Pt4La3Ca3 in Amm2, No. 38 by r²SCAN+rVV10 -> shear modulus 21 GPa, Young's modulus 57 GPa
Y31WAg32 in Im-3m by r2SCAN -> shear modulus 27 GPa, Young's modulus 71 GPa
Ta5TiC4 in C2/m, No. 12 by r2SCAN -> shear modulus 136 GPa, Young's modulus 348 GPa
C6H14O4N4S in C2/c, No. 15 by r²SCAN+rVV10 -> shear modulus 9 GPa, Young's modulus 23 GPa
WNa4O5 in P-1, No. 2 by r2SCAN -> shear modulus 48 GPa, Young's modulus 117 GPa
orthorhombic magnesium germanium nitride in Pna21, No. 33 by r²SCAN+rVV10 -> shear modulus 91 GPa, Young's modulus 231 GPa
YAuTe2 in Cm by r²SCAN+rVV10 -> shear modulus 19 GPa, Young's modulus 49 GPa
Sn3NiCa3 in C2/m, No. 12 by r2SCAN -> shear modulus 30 GPa, Young's modulus 75 GPa
Bi2TeSe6 in C2/m, No. 12 by r²SCAN+D4 -> shear modulus 8 GPa, Young's modulus 23 GPa
In2IrNd in Cmcm, No. 63 by r²SCAN+rVV10 -> shear modulus 34 GPa, Young's modulus 92 GPa
D022 niobium trialuminide by r2SCAN -> shear modulus 115 GPa, Young's modulus 269 GPa
Fe4CoAl5 in P4/mmm by r2SCAN -> shear modulus 98 GPa, Young's modulus 240 GPa
VCrS3 in P21/m, No. 11 by r2SCAN -> shear modulus 46 GPa, Young's modulus 113 GPa
MgCu2-type Fe2Sc by r2SCAN -> shear modulus 65 GPa, Young's modulus 165 GPa
Bi4CdSe7 in P-3m1 by r²SCAN+rVV10 -> shear modulus 21 GPa, Young's modulus 52 GPa
Au7CaSr12 in R-3, No. 148 by r2SCAN -> shear modulus 9 GPa, Young's modulus 24 GPa
rock-salt scandium monophosphide in Fm-3m, No. 225 by r²SCAN+rVV10 -> shear modulus 71 GPa, Young's modulus 174 GPa
Ru3Ta2Ce in P4/mmm, No. 123 by r2SCAN -> shear modulus 86 GPa, Young's modulus 223 GPa
Ruddlesden–Popper Ti3Sr4O10 by r2SCAN -> shear modulus 99 GPa, Young's modulus 247 GPa
Mo8ZnCa7O32 in P1, No. 1 by r2SCAN -> shear modulus 36 GPa, Young's modulus 93 GPa
Sc4Ba3O9 in R-3m, No. 166 by r2SCAN -> shear modulus 68 GPa, Young's modulus 174 GPa
MgAl2Se2S2 in R-3m by r2SCAN -> shear modulus 17 GPa, Young's modulus 41 GPa
MoFeCa2O6 in P21/c, No. 14 by r²SCAN+U -> shear modulus 65 GPa, Young's modulus 170 GPa
Ru3Ge in P4/mmm, No. 123 by PBEsol -> shear modulus 152 GPa, Young's modulus 388 GPa
Ti3CBi in Cmcm, No. 63 by r2SCAN -> shear modulus 56 GPa, Young's modulus 146 GPa
In5PdLa in P4/mmm, No. 123 by r2SCAN -> shear modulus 32 GPa, Young's modulus 82 GPa
AuLa4LiO8 in Cmmm, No. 65 by r2SCAN -> shear modulus 56 GPa, Young's modulus 146 GPa
Ag2SiTe3 in Cmc21, No. 36 by r²SCAN+rVV10 -> shear modulus 14 GPa, Young's modulus 39 GPa
Hf4AlN3 in P63/mmc, No. 194 by r2SCAN -> shear modulus 134 GPa, Young's modulus 330 GPa
CeFeCo in Imma by r2SCAN -> shear modulus 22 GPa, Young's modulus 62 GPa
CoHf2As in P21/m, No. 11 by r2SCAN -> shear modulus 87 GPa, Young's modulus 217 GPa
ZnMnTi2O6 in R3 by r²SCAN+U -> shear modulus 79 GPa, Young's modulus 207 GPa